Calculated properties

DFT-PBEsol run on Hf2WCo3AlGe2 (Pm, monoclinic), in the Ti2WCo3AlGe2 lattice finished: nearest-neighbor distance averaged over all atoms = 2.425 Å, mean Hf-site bond distance (CN = 15) = 2.860 Å
DFT-PBEsol run on Cs2Na2HgSb2 (R-3m, rhombohedral) finished: electron band mass = 0.26 m_0
DFT-r2SCAN run on AgCuSO4 (I-4, tetragonal) finished: lattice constant a = 5.739 Å, c lattice constant = 5.640 Å, D_calc = 4.782 g/cm³, nearest-neighbor distance averaged over all atoms = 1.708 Å
DFT-PBEsol run on Ag2CdSnSe3Te (Cm, monoclinic) finished: volume per atom = 29 A^3/atom